{"compound": "LuAg4", "space_group": "I4/m", "system": "r2SCAN structure", "method": "PBEsol + Boltzmann transport with a constant mean free path", "remark": "not checked against measurements", "transverse orbital magnetoresistance Δρ/ρ (averaged over three axes, with field times mean free path at 100 T nm) [%]": 1.2, "transverse orbital magnetoresistance Δρ/ρ (averaged over three axes, with field times mean free path at 1000 T nm) [%]": 33, "longitudinal orbital magnetoresistance Δρ/ρ (averaged over three axes, with field times mean free path at 100 T nm) [%]": 0.80, "longitudinal orbital magnetoresistance Δρ/ρ (averaged over three axes, with field times mean free path at 1000 T nm) [%]": 19}
{"compound": "gaseous Mo(EtCp)(NO)", "system": "name: (ethylcyclopentadienyl)(nitrosyl)molybdenum", "method": "binary-encounter-Bethe (BEB) theory on Hartree-Fock orbitals with an ωB97M-V threshold", "remark": "not checked against measurements; its ionization threshold is unsure; Hartree-Fock's electronic state may differ from DFT's; a ground state's spin is unsure", "electron-impact ionization rate coefficient (Maxwellian electrons, kT = 2 eV) [m³/s]": 1.1e-15, "electron-impact ionization rate coefficient (Maxwellian electrons, kT = 3 eV) [m³/s]": 6.4e-15, "electron-impact ionization rate coefficient (Maxwellian electrons, kT = 5 eV) [m³/s]": 3.4e-14, "electron-impact ionization rate coefficient (Maxwellian electrons, kT = 10 eV) [m³/s]": 1.6e-13}
{"compound": "TiSi2", "space_group": "Cmcm, #63", "system": "titanium vacancy defect (v_Ti)", "method": "DFT (r2SCAN)", "relaxation volume (108-site supercell) [Å³]": -4.9}
{"compound": "polar orthorhombic (Pca21) HfO2 with Sn on 3.12% of the cation sites and uncompensated vacancies on 3.12% of the O sites", "system": "stress-free, one quasi-random Hf31SnO62 cell, uniform polarization reversal with the polar and spacer layers swapping roles", "method": "r²SCAN+rVV10", "remark": "another path to the same state is lower", "volume per cation site (at the transition state) [Å³]": 35.24, "computed band gap (at the transition state) [eV]": 2.30}